When the aqueous cleavage of the Ge-F bond of Ge(OH)3-F by F⁻ (3 further explicit waters, etchant at 1 mol/L, associative path) is calculated with ωB97M-V/SMD//B3LYP-D4 (remark: this method missed its lab check), the gas-phase electronic contribution to the activation free energy at 25 °C is 44.6 kJ mol⁻¹, the solvation contribution to the Gibbs free energy of activation (implicit solvent, 25 °C) is -2.8 kJ mol⁻¹, the ZPE part of the Gibbs barrier (25 °C) is -4.3 kJ mol⁻¹, the thermal enthalpy term in the activation free energy at 25 °C is -1.9 kJ mol⁻¹ and the −TΔS‡ at 25 °C is 1.3 kJ mol⁻¹.
We ran r²SCAN on an In atom (with a share of the trapped electrons; neighbours O at 2.10, 2.11 and 2.13 Å; nearest metal In at 2.76 Å; 1.49 Å from the defect) at an O vacancy with one H 3.4 Å away (charge -1; as H on metal; the missing O was bonded to 3 In and 1 Ga; the metals nearest to the vacant site are In at 1.5 Å, In at 2.0 Å, Ga at 2.2 Å, In at 3.3 Å and Ga at 3.6 Å) in amorphous In-Ga oxide (In:Ga = 1:1) (remark: such values missed their lab check, which had only other elements; a learned potential made the glass; metals trap two of the electrons, and in HSE06 such forms are almost never as stable as charge +1) and found that its nuclear quadrupole interaction constant C_Q(¹¹⁵In) is -236 MHz and its quadrupolar asymmetry is 0.77.
When SiF4 adsorbed on low-cristobalite SiO2(101) with a surface F density of 4.9 nm⁻² (molecularly adsorbed at 0.61 per nm²) is calculated with r²SCAN+rVV10, the minimum non-bonding separation of adsorbate Si from surface F is 3.11 Å and the largest Si-F bond length change upon adsorption is 0.008 Å.
When silver incorporated on the tin sublattice in rutile tin(IV) oxide (spin magnetic moments of 0 and 1 μB in charge states +1 and 0, respectively) is calculated with HISS (remark: a lower electronic state was found; such values missed their lab check), the full width at half maximum of the emission band at 0 K for electron capture at charge +1 is 0.53 eV.
When the pre-reaction complex of the gas-phase protolysis Zr(NH2)F3 + NH3 → Zr(NH2)2F2 + HF (2S+1 = 1) is calculated with PW6B95-D3(BJ)//ωB97X-D3(BJ) (remark: not checked against measurements), the enthalpy relative to the separated reactants at 298 K is -78.2 kJ mol⁻¹.
When the gas-phase dissociative ionization e⁻ + Cr(CO)4(CNMe) → Cr(CO)3(CNMe)⁺ + CO + 2 e⁻ (CNMe: methyl isocyanide) is calculated with r²SCAN-D4//ωB97X-D3(BJ) (remark: a ground state's spin is unsure), the 0 K thermochemical limit for the reaction is 8.67 eV.
We ran r²SCAN on an O atom (bonded to 2 Ga and 2 Zn; 3.74 Å from the defect) at interstitial H (charge -1; as H on metal; nearest metals Zn at 1.7 Å, Ga at 1.7 Å, Zn at 2.8 Å, Ga at 3.1 Å and Ga at 3.1 Å) in amorphous gallium-zinc oxide (5:1 Ga:Zn) (remark: not checked against measurements; a learned potential made the glass; usually not the lowest form at this charge; without the cell's charged background, about 0.2 eV higher per unit of positive charge; with the core hole its sign may differ) and found that its initial-state O 1s core-level binding energy shift relative to the O average in the defect-free film is 0.22 eV and its initial-state ΔBE(O 1s) vs. the same atom without the defect is -0.18 eV.
When P bound to a monovacancy in titanium (Ti) [P63/mmc] is calculated with PBEsol on rescaled r²SCAN geometries (remark: not checked against measurements), the log₁₀ c_v for 50% P trapping at 100 °C (c_v in vacancies per host atom) is -44.4, the log₁₀ c_v for 50% P trapping at 400 °C (c_v in vacancies per host atom) is -24.9 and the log₁₀ c_v for 50% P trapping at 800 °C (c_v in vacancies per host atom) is -15.9.
We ran PBE0-D3(BJ)/SMD//B3LYP-D4 on the breaking of the Si-O bond in a cluster model of SiO2, SiF3-OSi(OH)3, on reaction with HF in the aqueous phase (4 additional explicit H₂O, etchant at 1 mol L⁻¹, associative reaction path) (remark: this method missed its lab check; in ωB97M-V/SMD it lies below a neighboring minimum, so is no barrier from that side) and found that its relative Gibbs energy of the third transition state (hydrogen transfer, 25 °C, separated reactants = 0) is 4.2 kJ mol⁻¹.
We ran harmonic transition-state theory on rev-vdW-DF2 on the reaction CN* → C* + N* on Al-terminated D023-ZrAl3(110) (remark: this method missed its lab check on barriers) and found that its lg(k_fwd/s⁻¹) at 200 °C is 0.2, its lg(k_fwd/s⁻¹) at 300 °C is 2.3, its lg(k_fwd/s⁻¹) at 400 °C is 3.8 and its lg(k_rev/s⁻¹) at 300 °C, site-normalised, unit coverages is -2.2.
When the recoil ejection of TiO2 from the surface of initially bare TiN(100), then modified (N replaced by O: 5.6 per nm²) (kick along the outward normal to the group TiO2 as a whole with ligands that it shared with its neighbours, which has 3 Ti-N and 8 O-Ti bonds to the surface and whose Ti lies 0.27 Å below the highest atom, 0.71 nm² cell at 0 K, one trajectory after a recoil of 17.42 eV) is calculated with r²SCAN molecular dynamics, the maximum attractive force on the departing TiO2 is 6.39 eV/Å, the outward z-displacement of TiO2 at the point of maximum force is 1.55 Å, the polar emission angle of TiO2 on clearing the surface is 8 deg, the parallel kinetic energy E_∥ of TiO2 on clearing the surface is 0.03 eV, the kinetic energy of the TiO2 group about its centre of mass as it comes free is 2.46 eV and the slab kinetic energy at the moment of TiO2 escape is 0.83 eV.
We ran r²SCAN+rVV10 on a free-standing (011) film of 8 cation layers cut from non-polar orthorhombic (Pbcn) HfO2 (indexed on a 4.9 × 5.7 × 5.2 Å cell, with 2 H2O taken up on each face per 38 Å² cell) (remark: not checked against measurements; sensitive to the arrangement of H) and found that its abs(E_vac(top face) − E_vac(bottom face)) is 0.04 eV and its IE shift vs. bare film (from bulk E_v, avg. of both faces) is -0.46 eV.
We ran harmonic transition-state theory on RPBE//rev-vdW-DF2 on the SiH3–H bond-breaking step SiH4* → SiH3* + H* on Si-terminated TaSi2(10-12) with 7.9 CH3O nm⁻² preadsorbed (cell cross-section 1.53 nm^2) (remark: the layer has a lower arrangement that the search missed; the surface itself rearranges; counts from the reactant's rearranged layer; the top may be too high, as its layer is in a higher form than the reactant's; the search may have missed a lower arrangement of the layer; may include a further rebuilding of the surface; any barrier to entering the layer is left out) and found that its log10 γ (reaction probability per gas-phase collision with the surface, no blocking by the layer, 300 °C) is -16.8.
We ran DD-RSH-CAM on carbon incorporated on the antimony sublattice in ordered AlSb0.125As0.875 [F-43m] (alloy with ordered site occupancies) and found that its nearest-neighbor C-Al distance (charge state -1) is 2.01 Å and its C displacement from the ideal lattice site, charge state -1 is 0.01 Å.
When an O atom (neighbours Ga at 1.75 Å (which has 3 O), Ga at 1.81 Å (4 O); 2.66 Å from the defect) at an O vacancy (charge +2; the missing O was bonded to 3 Ga; nearest metals Ga at 2.4 Å, Ga at 2.5 Å, Ga at 2.7 Å, Ga at 3.1 Å and Ga at 3.7 Å) in amorphous Ga2O3 is calculated with r²SCAN ΔSCF (remark: not checked against measurements; a learned potential made the glass; includes a lasting rearrangement of the glass; without the cell's charged background, about 0.2 eV higher per unit of positive charge), the ΔE_B(O 1s) with respect to the pristine-film O average is -0.61 eV.
We ran PBEsol on the band of the symmetric C-H stretch of CH3 bonded to Si (3 modes per cell) at the reacting site after the step O-H* + SiMe3(NMe2) → O-SiMe3* + HNMe2 on OH-terminated amorphous InGaZnO4 (6.9 OH nm⁻²) (supercell cross-section 1.2 nm²) (remark: such values missed their lab check in r2SCAN+rVV10; one small patch, and a learned potential made the glass; the product may have lower forms) and found that its intensity-weighted mean harmonic frequency is 2921 cm^-1.